First-principles data

DFT-r2SCAN predicts that a dangling bond of C3≡Si• type near the Al2O3/4H-SiC(0001) interface (0.8 Å into the 4H-SiC from interface 1, the Si face, (0001), of 4H-SiC against Al2O3, total charge 0, reaction: Si• + NH3 → Si-NH2 + H) (remark: one path at one site in one model; an end point may not be fully relaxed; not checked against measurements) has a relative energy of the final state (zero: separated neutral dangling bond and NH3 gas molecule) of -0.37 eV.